DFT results

[r2SCAN+rVV10] Cs2Pr6MgBr20 in Fm-3m: compression modulus = 40 GPa
[r2SCAN+D4] FrLi2Al6Sb3Te6 in P-4m2: compression modulus = 36 GPa